DFT results

Q: What does r2SCAN+rVV10 give for gadolinium niobium oxide (GdNb$_{2}$O$_{6}$) in P$\bar{1}$?
A: The crystal elongation from the Wulff construction is 1.3, the flatness of the crystal's equilibrium form is 1.03, the fraction of the Wulff shape covered by the predominant {hkl} family is 19 %, the mean specific surface energy of the Wulff polyhedron is 1.05 J/m², the nanoparticle formation energy (size 5 nm) is -3.036 eV/atom and the sphericity of the Wulff shape is 0.903.

Q: What does r²SCAN give for intermetallic Rh$_{2}$Cu in P$\bar{3}$m1?
A: The crystal elongation from the Wulff construction is 1, the flatness of the crystal's equilibrium form is 1.03, the mean specific surface energy of the Wulff polyhedron is 2.153 J/m², the nanoparticle formation energy (size 5 nm) is 0.274 eV/atom and the sphericity of the Wulff shape is 0.94.

Q: What does r²SCAN give for ordered Sc$_{3.5}$In$_{1.5}$N in Cmmm?
A: The crystal elongation from the Wulff construction is 1.08, the flatness of the crystal's equilibrium form is 1.578, the fraction of the Wulff shape covered by the predominant {hkl} family is 42 %, the mean specific surface energy of the Wulff polyhedron is 1.21 J/m², the nanoparticle formation energy (size 5 nm) is -0.922 eV/atom and the sphericity of the Wulff shape is 0.86.

Q: What does r2SCAN+rVV10 give for Gd5N in R-3m?
A: The crystal elongation from the Wulff construction is 1, the flatness of the crystal's equilibrium form is 1.17, the fraction of the Wulff shape covered by the predominant {hkl} family is 31 %, the mean specific surface energy of the Wulff polyhedron is 1.061 J/m², the nanoparticle formation energy (size 5 nm) is -0.327 eV/atom and the sphericity of the Wulff shape is 0.93.

Task: estimate the r²SCAN result for lanthanum gadolinium oxide (LaGdO$_{2}$) in R$\bar{3}$m.
Answer: crystal elongation from the Wulff construction 1.016, flatness of the crystal's equilibrium form 1, mean specific surface energy of the Wulff polyhedron 1.03 J/m², nanoparticle formation energy (size 5 nm) -2.930 eV/atom and sphericity of the Wulff shape 0.93

Task: estimate the r²SCAN result for iridium germanide (IrGe) in Pnma.
Answer: crystal elongation from the Wulff construction 1.13, flatness of the crystal's equilibrium form 1.12, fraction of the Wulff shape covered by the predominant {hkl} family 36 %, mean specific surface energy of the Wulff polyhedron 1.617 J/m², nanoparticle formation energy (size 5 nm) -0.132 eV/atom and sphericity of the Wulff shape 0.93

Task: estimate the r²SCAN result for scandium zirconium nitride (Sc$_{3}$Zr$_{2}$N$_{4}$) in R$\bar{3}$m.
Answer: crystal elongation from the Wulff construction 1, flatness of the crystal's equilibrium form 1.18, fraction of the Wulff shape covered by the predominant {hkl} family 76 %, mean specific surface energy of the Wulff polyhedron 1.47 J/m² and nanoparticle formation energy (size 5 nm) -1.695 eV/atom

Q: What does r²SCAN give for α-dicobalt silicide?
A: The crystal elongation from the Wulff construction is 1.04, the flatness of the crystal's equilibrium form is 1.01, the fraction of the Wulff shape covered by the predominant {hkl} family is 26 %, the mean specific surface energy of the Wulff polyhedron is 2.199 J/m², the nanoparticle formation energy (size 5 nm) is -0.135 eV/atom and the sphericity of the Wulff shape is 0.95.

Q: What does r²SCAN give for GdP5 in P21/m?
A: The crystal elongation from the Wulff construction is 1.01, the flatness of the crystal's equilibrium form is 1.262, the fraction of the Wulff shape covered by the predominant {hkl} family is 20 %, the mean specific surface energy of the Wulff polyhedron is 0.81 J/m², the nanoparticle formation energy (size 5 nm) is -0.504 eV/atom and the sphericity of the Wulff shape is 0.94.

Task: estimate the r²SCAN result for CsC2N5 in C2/c.
Answer: crystal elongation from the Wulff construction 1.39, flatness of the crystal's equilibrium form 1.73, fraction of the Wulff shape covered by the predominant {hkl} family 28 %, mean specific surface energy of the Wulff polyhedron 0.11 J/m², nanoparticle formation energy (size 5 nm) 0.071 eV/atom and sphericity of the Wulff shape 0.83

Task: estimate the r2SCAN+rVV10 result for intermetallic HgSnBi$_{2}$ in Pmmn.
Answer: crystal elongation from the Wulff construction 1.07, flatness of the crystal's equilibrium form 1.071, fraction of the Wulff shape covered by the predominant {hkl} family 17 %, mean specific surface energy of the Wulff polyhedron 0.50 J/m², nanoparticle formation energy (size 5 nm) 0.207 eV/atom and sphericity of the Wulff shape 0.96

Q: What does r2SCAN+rVV10 give for CrSiSe$_{3}$ in R$\bar{3}$?
A: The crystal elongation from the Wulff construction is 1, the flatness of the crystal's equilibrium form is 4.88, the fraction of the Wulff shape covered by the predominant {hkl} family is 68 %, the mean specific surface energy of the Wulff polyhedron is 0.35 J/m², the nanoparticle formation energy (size 5 nm) is -0.578 eV/atom and the sphericity of the Wulff shape is 0.63.